DFT results

Cs3F9Fe2 (P63/mmc, #194) (at 300 kelvin) was studied in r2SCAN+U, where its wavenumber below which vibrational modes carry 50% of the heat current equals 37 cm-1 and its wavenumber below which vibrational modes carry 90% of the heat current equals 243 cm-1.